compound; space group; theory; highest spin moment of any atom [Bohr magnetons]
Y2VO5; C2/c; r2SCAN; 0.754
copper(II) hexafluorozirconate (CuZrF6); C2/m; r2SCAN+D3(BJ)-ATM; 0.831